* indium monophosphide, Au on the In site, charge +1, spin 3/2, about Td symmetry, nucleus: P with 4 In at 2.56 to 2.57 Å, 6.42 Å from the atom with the most spin, mean of 12 alike: PBEsol on HSE06 geometries (remark: the ground state is unsure; a mean over unlike nuclei or directions; not a gapped ground state in this method) site spin magnetisation (Voronoi-cell integration) 0.037 electrons
* Si(100)-(2×1), with one H on each dimer atom, band of the C-H stretch of CH bonded to two C (5 modes per cell) at the reacting site after the step Si-H* + SiPh(OMe)3 → Si-SiPh(OMe)2* + MeOH, 1.2 nm² cell: GGA-PBEsol (remark: not checked against measurements; the product may have lower forms; rough, from few k-points) per-cell infrared absorption intensity summed over x and y in the surface plane 29 km/mol
* gaseous SiMe3(OCH2CF3), name: trimethyl(2,2,2-trifluoroethoxy)silane: G0W0@ωB97X-D3(BJ)//ωB97X-D3(BJ) binding energy of occupied level 7 counted down from the HOMO, degenerate levels counted once 14.5 eV, binding energy of occupied level 8 counted down from the HOMO, degenerate levels counted once 14.9 eV, binding energy of occupied level 9 counted down from the HOMO, degenerate levels counted once 15.2 eV, binding energy of occupied level 10 counted down from the HOMO, degenerate levels counted once 15.4 eV, binding energy of occupied level 11 counted down from the HOMO, degenerate levels counted once 15.4 eV, binding energy of occupied level 12 counted down from the HOMO, degenerate levels counted once 15.5 eV
* ordered Ga₀.₅Al₀.₅Sb (P4̄m2, #115), Hf on the Ga site, ordered alloy: r²SCAN+rVV10 with HSE06 band edges (remark: this method missed its lab check) highest stable charge q 1 e, lowest value of q among the stable charge states 0.00 e
* hexagonal La2O3 (P-3m1), Ge on La's site next to a vacancy of O, charge +1, on the O site with 4 La at 2.37 to 2.45 Å, atom: Ge with 3 O at 1.90 to 1.92 Å, part of the defect: HSE06 ΔSCF on r²SCAN geometries (remark: such values missed their lab check) Ge 2p XPS chemical shift vs. Ge on the La site (q = +1) -1.08 eV
* Mg impurity at the bcc-Mo Σ19(116)[11̄0] STGB, one impurity atom per 0.61 nm²: r²SCAN (remark: only its sign was checked against measurements) effect of solute on work of separation, per solute atom, Rice-Wang (positive = cohesion-enhancing, negative = embrittling), ground-state solute site on either fracture surface -1.30 eV, change in work of separation per unit area (solute at its most stable site on either fracture surface) -0.34 J/m^2
* germanium (100)-(2×1) surface, dimer dangling bonds each saturated by one H, reaction Ge-H* + SiH2Cl2 → Ge-SiH2Cl* + HCl (ligand exchange on a hydrogen-ended surface), A = 1.28 nm² per surface cell: transition-state theory on HSE06-D3(BJ)//r²SCAN+rVV10 (remark: not checked against measurements) common logarithm of the barrier-crossing frequency per free site, in s⁻¹, from the gas at 1 Torr and 100 °C -15.0, common logarithm of the barrier-crossing frequency per free site, in s⁻¹, from the gas at 1 Torr and 200 °C -11.4, common logarithm of the barrier-crossing frequency per free site, in s⁻¹, from the gas at 1 Torr and 300 °C -9.0, common logarithm of the barrier-crossing frequency per free site, in s⁻¹, from the gas at 1 Torr and 400 °C -7.3, log10 k_ads→TS (k in s⁻¹) at 100 °C -9.2, log10 k_ads→TS (k in s⁻¹) at 200 °C -4.5
* amorphous indium-gallium oxide (1:1 In:Ga), O atom (bonded to 2 In and 2 Ga at 1.89 to 2.22 Å), non-defective cell, melt-quench realization 7: LAK on r²SCAN geometries (remark: such values missed their lab check; a learned potential made the glass) ¹⁷O quadrupolar coupling constant C_Q -1.67 MHz
* MFM capacitor at V = 0 (film: Pca21 Hf₀.₅Zr₀.₅O₂ (001), both electrodes: IrO₂ (100) with O termination), 8 cation planes thick, ordered alloy, rutile IrO2 strained to fit the film, abrupt single-domain model, polarization counted from cubic fluorite, with 1/2 N added for each outermost cation at its top interface, polarized toward the top interface: PBEsol on r²SCAN+rVV10 geometries (remark: not checked against measurements; the reference film became distorted at an interface) Δ(E_CBM − EF) at the top interface relative to the stoichiometric termination 0.88 eV
* perovskite BaTiO₃ with 1 Ba replaced by Ca and 1 Ti by Hf in a supercell of 8 formula units, single SQS cell clamped at its stress-free shape and volume, R3m space group, pseudocubic setting with a ≤ b ≤ c, one domain, T = 0 K: LDA (remark: the same calculation in r2SCAN+rVV10 missed its lab check; the cell is polar, so this may be a frozen ferroelectric's response) smallest principal static dielectric constant εs,min 38.3, second-largest principal static dielectric constant 95.2, maximum principal static relative permittivity 95.2
* MgO (Fm-3m), Li on Mg's site next to N on O's site, charge +1, spin 1/2, about C1 symmetry, nucleus: O with 6 Mg at 2.09 to 2.16 Å, 2.77 Å from the atom with the most spin: HSE06 (remark: this charge is never the stable one) isotropic hyperfine parameter a for ¹⁷O -2.05 MHz, axial component of the ¹⁷O hyperfine tensor, (A∥ − A_iso)/2 -3.44 MHz, site spin magnetisation (Voronoi-cell integration) 0.018 electrons, p contribution to the site's PAW-sphere spin magnetisation 0.015 electrons
* gaseous GeMe3F, name: fluorotrimethylgermane: binary-encounter-Bethe (BEB) theory on G0W0 levels//ωB97X-D3(BJ) (remark: not checked against measurements) energy of the electron-impact ionisation cross-section maximum 77 eV
* α-cristobalite SiO₂(101) with a single-silanol density of 4.9 nm⁻², band of the antisymmetric N-C stretch of CH3 bonded to N (mixed with the rock of CH3 bonded to N; the lower in wavenumber of 2 such; one mode per cell) at the reacting site after the step O-H* + HfCp(NMe2)3 → O-Hf(C5H5)(NMe2)2* + HNMe2, in-plane cell area of 1.6 nm²: rev-vdW-DF2 (remark: not checked against measurements; the product may have lower forms) surface-normal component of the infrared intensity per cell 0.9 km/mol
* InAlP2 (P-4m2), S on P's site, with the pure elements as reservoirs: rev-vdW-DF2 with HSE06 band edges (remark: not checked against measurements) defect formation energy at mid-gap -0.46 eV, stable charge state q at midgap EF 1 e
* uncovered (100) face of Si₀.₅Ge₀.₅, reconstructed into asymmetric dimers with primitive (2×2) periodicity, Cl atom (bonded to Si; Cl-Si 2.11 Å; one of 4 alike) of intact adsorbed Si2Cl6, adsorbed at a surface density of 0.82 × 10¹⁴ per cm²: r²SCAN ΔSCF on r²SCAN+rVV10 geometries (remark: its lab check passed, but had no case like this; one random arrangement of the alloy; at best metastable, as a reacted form is lower) binding energy Eb of the chlorine 2p3/2 level with respect to the vacuum level of the surface without adsorbates (calibrated to one measured line) 204.02 eV
* amorphous InGaZnO_x (In/Ga/Zn molar ratio 4/1/1), O atom (bonded to 1 In, 1 Ga and 1 Zn; 3.91 Å from the defect) at interstitial H (charge +1; as a hydroxyl; nearest metals Zn at 2.5 Å, In at 2.6 Å, In at 2.6 Å, In at 3.3 Å and Zn at 3.4 Å): r²SCAN (remark: such values missed their lab check; a learned potential made the glass) ¹⁷O quadrupolar coupling constant C_Q 4.57 MHz, η (EFG) 0.73
* F_O defect in amorphous InGaZnO₄ with a low mass density of 4.75 g cm⁻³, averaged across sites: HSE06 (remark: a learned potential made the glass; not checked against measurements; a lower hop is often missed; one hop doesn't show how mobile it is) lowest barrier to a single site-to-site hop of F, q = +1 1.63 eV
* Zr_Rh in Rh(110) (site depth 1.2 Å): rev-vdW-DF2 vertical offset of Zr above the highest atoms of the clean substrate -1.00 Å, Δr(Zr) relative to the lattice site 0.20 Å, nearest-neighbor Zr–Rh distance 2.65 Å, net charge on zirconium (Bader partitioning) 1.57 e, greatest distance moved by a host atom 0.13 Å
* amorphous In-Zn oxide (In:Zn = 5:1), O atom (bonded to 3 In and 1 Zn; 2.88 Å from the defect) at interstitial H (charge -1; as a hydroxyl; nearest metals In at 2.4 Å, Zn at 2.5 Å, In at 2.7 Å, In at 2.9 Å and In at 2.9 Å): LAK on r²SCAN geometries (remark: such values missed their lab check; a learned potential made the glass; it may ionize in a larger cell; metals trap two of the electrons, and in HSE06 such forms are almost never as stable as charge +1) ¹⁷O quadrupolar coupling constant C_Q -2.68 MHz
* CO(ads) → C(ads) + O(ads) over Al-terminated Ni₂Al₃ (101̄1): harmonic transition-state theory on r²SCAN+rVV10//rev-vdW-DF2 (remark: the same calculation in rev-vdW-DF2 missed its lab check on barriers) base-10 logarithm of the forward reaction rate constant in s⁻¹ at 200 °C 6.4, base-10 logarithm of the forward reaction rate constant in s⁻¹ at 300 °C 7.5, base-10 logarithm of the forward reaction rate constant in s⁻¹ at 400 °C 8.3, log10 of the site-normalized backward rate constant in s⁻¹ at unit coverages, 300 °C -15.5, log10 of the fraction of gas-phase collisions with the surface that lead to reaction at 300 °C 0.0
* amorphous gallium-zinc oxide (5:1 Ga:Zn), O atom (bonded to 3 Ga; 3.63 Å from the defect) at interstitial H (charge +1; as a hydroxyl; nearest metals Ga at 2.5 Å, Ga at 2.6 Å, Ga at 3.1 Å, Ga at 3.4 Å and Ga at 3.5 Å): LAK on r²SCAN geometries (remark: such values missed their lab check; a learned potential made the glass) ¹⁷O quadrupolar coupling constant C_Q 5.64 MHz
* initially bare TiN(100), then modified (N replaced by O: 5.6 per nm²), recoil ejection of TiO from the surface, kick along the outward normal to the group TiO as a whole with ligands that it shared with its neighbours, which has 3 Ti-N, 1 Ti-O and 4 O-Ti bonds to the surface and whose Ti lies 0.27 Å below the highest atom, 0.71 nm² cell at 0 K, one trajectory after a recoil of 11.17 eV: r²SCAN molecular dynamics outward normal displacement Δz of TiO at 9.2 fs 0.52 Å, outward normal displacement Δz of TiO at 19.35 fs 1.05 Å, outward normal displacement Δz of TiO at 30.47 fs 1.56 Å, outward normal displacement Δz of TiO at 43.15 fs 2.04 Å, outward normal displacement Δz of TiO at 60.35 fs 2.57 Å, outward normal displacement Δz of TiO at 79.23 fs 3.06 Å
* P adatom on Zn(0001): GGA-PBEsol (remark: not checked against measurements) Ead, free-atom reference (negative for exothermic adsorption) -3.584 eV
* a single Zr adatom at a B step (with a triangular microfacet) of Cu(111): r²SCAN+rVV10 (remark: this method missed its lab check on barriers; the adatom is metastable, as it's lower once it enters or rearranges the surface) diffusion barrier for hops on the terrace above the step 0.032 eV, hopping activation energy along the base of the step 0.208 eV, step-descent barrier by hopping, from the upper step edge 0.994 eV, saddle-point energy for hopping down the step relative to the terrace-diffusion saddle point 0.962 eV, step-edge exchange barrier for downward transport, referenced to the adatom at the upper edge 0.082 eV, step-edge (Ehrlich–Schwoebel) barrier for interlayer exchange, descent saddle minus terrace saddle 0.050 eV